Computed values

When a 3R-AgAlO₂(112̄0) slab (5.8 Å thin film) is calculated with SevenNet-l3i5 (machine-learned potential), the surface energy is 0.96 J/m^2.